Computed values

[DFT-r2SCAN] SrHSeBr (No. 186): mean electron effective mass = 0.47 electron masses
[DFT-r2SCAN] Zr4NiPt3Ge4 (No. 6), +1.5% uniaxial strain along [010]: longest distance from Pt to its first shell of neighbours = 3.170 Å, mean transverse strain = -0.466 %
[DFT-r2SCAN] La3In4Ge2 (No. 12): bulk modulus = 57 GPa
[GW (G0W0 from r2SCAN)] CTe2 (carbon ditelluride) (No. 60), +1.6% biaxial strain in the (001) plane: calculated band gap = 2.5 eV